Formula	Symmetry	Case	Method	Remark	Result
Mg- and Nb-codoped o-Hf₀.₅Zr₀.₅O₂ (Pca2₁), Mg at 6.25% and Nb at 12.5% of the cation sublattice	-	σ = 0, one Hf₁₃Zr₁₃Nb₄Mg₂O₆₄ SQS supercell, coherent polarization reversal with polar/spacer layer exchange	r²SCAN+rVV10	not checked against measurements	transition-state energy for polarization switching, relative to the initial polar state 49.6 meV per formula unit; energy of the switched state referenced to the as-built state, dopants staying on the same sites 1.4 meV per formula unit; spontaneous polarisation along c, taken as half the switched charge 53.4 μC/cm2
m-HfO₂(-111)-supported Mg_3 cluster (bare support)	-	most stable isomer lying flat on the surface	r²SCAN+rVV10	-	minimum Mg-Mg interatomic distance in the cluster 2.82 Å; closest contact with a surface O atom 1.95 Å; total Bader charge of the cluster 1.89 e; net spin magnetisation of the cluster by Hirshfeld partitioning 0.0 μB; adhesion energy relative to the free cluster frozen in its supported geometry (positive = bound) 3.62 eV
decomposition of CCHCHCHCC* into CCCHCHCC* and H* over Si/Ti-terminated TiSi₂(131) in the C54 phase (lattice constants ordered a < b < c)	-	-	harmonic transition-state theory on optB88-vdW//rev-vdW-DF2	the same calculation in rev-vdW-DF2 missed its lab check on barriers; the surface itself rearranges; a much lower path may exist	log10 of the forward rate constant in s⁻¹ at 200 °C -1.1; log10 of the forward rate constant in s⁻¹ at 300 °C 1.4; log10 of the forward rate constant in s⁻¹ at 400 °C 3.2; log10(k_rev/s⁻¹) at 300 °C, per site at unit coverages 3.4
MgO	Fm-3m	Pd on Mg's site, charge 0, spin 1, about Oh symmetry, nucleus: Mg with 6 O at 2.04 to 2.11 Å, 4.24 Å from the atom with the most spin, mean of 6 alike	PBEsol on HSE06 geometries	-	e²qQ/h for ²⁵Mg -2.16 MHz; net unpaired spin inside the atomic Voronoi polyhedron 0.009 electrons
F at the coincidence interface of Ir(111) with N-terminated wurtzite AlN(000-1)	-	one solute atom per 0.77 nm², matched at 4:3 surface cells, rotated by 30°, AlN strained by 1% and 1%	DFT (PBEsol)	the same calculation in r2SCAN missed its lab check; an idealized interface, with no sites tried inside the AlN; a lower, rearranged form isn't counted; a lower, rearranged form on a fracture surface isn't counted; the fracture surfaces are metastable; includes a transfer of charge that parted faces wouldn't have	Rice-Wang change in work of separation per solute atom, solute on the AlN fracture surface (negative if embrittling) -0.77 eV
hydroxylated α-Al₂O₃(0001) slab bearing 15.3 bridging OH per square nanometer of surface	-	band of the antisymmetric Mo-F stretch of F bonded to Mo (3 modes per cell) at the reacting site before the step O-MoF5* + H2O → O-MoF4(OH)* + HF (earlier: MoF6 binds at O-H and loses F as HF), cell covering 1.4 square nanometres	DFT (PBEsol)	not checked against measurements; less sure, as it couples to atoms that were held	integrated IR absorption intensity per cell, polarised along the surface normal 3.5 km/mol
Sc_Al substitution in the Mo(110)/amorphous Al₂O₃/Mo(110) sandwich containing 6.2 extra O per nm²	-	z = 2.4 Å from the electrode's outer plane, interface 1, 5 O coordination, 8.9×10¹³ cm⁻²	LAK	one site in one model; not checked against measurements	formation energy at the electrode's Fermi level (against hcp Sc and fcc Al) -1.24 eV
beta-gallium oxide	-	(Fe_Ga–Hf_Ga) defect complex, charge +1, spin 5/2, on the Ga site with 6 O at a mean 2.00 Å and the Ga site with 6 O at a mean 2.00 Å, about C1 symmetry, nucleus: Hf with 6 O at 2.01 to 2.15 Å, part of the defect, 3.13 Å from the atom with the most spin	hybrid DFT (HSE06)	hardly checked against measurements for such a metal; the isotropic part lacks core polarization	¹⁷⁷Hf Fermi contact hyperfine interaction 1.47 MHz; dipolar ¹⁷⁷Hf hyperfine coupling constant T (A∥ = a_iso + 2T) 0.11 MHz